Formula, Symmetry, System, measured, Functional, Result
wurtzite InAs, P63mc, "(10-10) surface, 15.1 Å film", InAs (F-43m): ionisation energy = 5.31 eV (photothreshold), RPBE, ionization potential 4.82 eV
NiH, -, "(001)-oriented film, thickness t ≈ 7 Å", -, PBE, work function 4.84 eV
orthorhombic Mn3S2Se, Immm, -, -, LDA, lattice constant a 3.463 Å; unit-cell parameter b 4.908 Å; cell length c 10.41 Å; ρ_calc 5.781 g/cm³; average distance from each atom to its closest neighbor 2.391 Å; minimum distance between any two atoms 2.366 Å
1T-NbS2, P-3m1, "neutral point defect S_i, 27-atom supercell at +1% equibiaxial strain parallel to (0001), Nb-rich growth conditions", -, PBE+D3(BJ), defect formation enthalpy ΔHf 3.82 eV